Compound, Space group, System, Theory, Energy relative to the unstrained cell [meV/atom], "Mean in-plane stress, positive in tension [GPa]"
In₄P₃As, No. 166, "-2.4% biaxial strain in the (10-10) plane, other dimensions held", GFN1-xTB (tight binding), 17.24, -6.247